DFT results

- Nb at the symmetric Σ17 [001] tilt grain boundary with (530) boundary plane in bcc Mo, most open Mo substitutional site, solute coverage 1/0.87 nm⁻²: r2SCAN (remark: this method missed its lab check) segregation energy from a substitutional site in bulk Mo (negative if bound) -0.21 eV